When near-interfacial V_O in an amorphous Al$_2$O$_3$/SiO$_2$ bilayer, both layers amorphous (3.0 Å into the amorphous SiO2 from interface 2, at a site bonded to 2 Si) is calculated with r²SCAN (remark: one site in one model; a metastable level in HSE06; the same calculation in HSE06 missed its lab check), the ε(+1/0) − E$_{VBM}$, a-Al$_2$O$_3$ is 1.23 eV.